Calculated properties

| compound | symmetry | functional | V/N [Å³ per atom] |
|---|---|---|---|
| Rb₂Cu₂Ti₂PN₃ | Fmm2 | PBEsol | 18 |